## Kr [No. 225], at 1 GPa
HSE06+D3 results
a-axis length: 5.540 Å
theoretical density: 3.273 g/cm^3
average nearest-neighbor distance ⟨dNN⟩: 3.918 Å
min. Kr–1NN distance: 3.918 Å
first-shell Kr bond distance (max.): 3.918 Å
relative volume variation: -22.04 %
lab value: Kr (fcc, Fm-3m) at ambient pressure: a = 5.69 Å (at low temperature), density 2.826 g/cm³ (solid)

## TaSiC2 [P3m1]
r2SCAN results
a-axis length: 3.222 Å
unit-cell edge length c: 27.33 Å
theoretical density: 7.873 g/cm^3
average nearest-neighbor distance ⟨dNN⟩: 1.961 Å

## Ni4GeSi3 [P4mm]
PBEsol results
a-axis length: 4.460 Å
unit-cell edge length c: 4.705 Å
theoretical density: 6.949 g/cm^3
average nearest-neighbor distance ⟨dNN⟩: 2.335 Å

## SnCdNaKS4 [No. 82], I-4 order with 100% unlike pairs
PBEsol results
a-axis length: 6.977 Å
unit-cell edge length c: 8.624 Å
theoretical density: 3.334 g/cm^3
average nearest-neighbor distance ⟨dNN⟩: 2.560 Å